Calculated properties

- ZrNbCAs in P3m1: r²SCAN-L (remark: doubtful: it includes the strain energy of another functional's geometry) E$_{form}$ -0.93 eV atom⁻¹
- yttrium manganese zirconium sulfide (Y$_2$MnZrS$_6$) in R3, no. 146: DFT-r2SCAN E$_{form}$ -1.94 eV atom⁻¹